| formula | method | remark | ΔEf (references: CH4(g), NH3(g), SiH4(g), HBr(g), H2(g)) [eV] |
|---|---|---|---|
| adsorbed SiBr2N(CH3)2 on the Si termination of C49-TiSi2(021) (indexed with a < c < b) | RPBE//rev-vdW-DF2 | the same calculation in rev-vdW-DF2 missed its lab check; some starts fell apart, so it may be short-lived | 0.65 |